[r2SCAN+rVV10] P63/mmc MnSb(10-10) on P63/mmc Zr(10-11): W_sep = 2.53 J/m², shortest interatomic distance across the interface = 2.79 Å, contact potential difference = 0.824 eV